First-principles data

Q: What does r²SCAN give for BeCN2 (space group Cmme)?
A: The ΔE_f is -0.5 eV per atom.

In the lab, VCl2 (P-3m1) shows a formation enthalpy of -462 kJ/mol, or -1.6 eV/atom.
Task: estimate the r²SCAN+rVV10 result for VCl2 (space group P-31c).
Answer: ΔE_f -1.7 eV per atom

Q: What does HSE06 give for tetragonal CsAgSe (space group I4/mmm, no. 139)?
A: The ΔE_f is -0.8 eV per atom.

Task: estimate the r²SCAN result for triclinic Na3CaBiO5 (space group P-1, no. 2).
Answer: ΔE_f -1.9 eV per atom

Q: What does r²SCAN give for Ta3CP (space group Cmcm)?
A: The ΔE_f is -0.8 eV per atom.

Q: What does r²SCAN+U+rVV10 give for tetragonal Mn(BF4)F (space group P4/n, no. 85)?
A: The ΔE_f is -3.0 eV per atom.

Q: What does r²SCAN+rVV10 give for Mg3Cd4TeS6 (space group R3)?
A: The ΔE_f is -1.1 eV per atom.

Task: estimate the r²SCAN result for monoclinic BaPS3 (space group P21/c, no. 14).
Answer: ΔE_f -1.4 eV per atom

Q: What does r²SCAN+rVV10 give for rhombohedral Ac2GeI2 (space group R-3m, no. 166)?
A: The ΔE_f is -1.5 eV per atom.

Q: What does r²SCAN+D4 give for orthorhombic C2SbH7 (space group Pmn21, no. 31)?
A: The ΔE_f is 0.0 eV per atom.

Q: What does PBE give for hexagonal TaNiP (space group P-62m, no. 189)?
A: The ΔE_f is -0.7 eV per atom.

Task: estimate the r²SCAN result for tetragonal Cs2AgMnF6 (space group P42/mnm, no. 136).
Answer: ΔE_f -2.7 eV per atom